Simulation summary

Formula; Theory; Remark; Φ_Bn [eV]; Φ_Bp [eV]
GaN(0001)–Ti2Ga interface; r2SCAN with HSE06 band edges; this method failed its lab check; 0.81; 2.34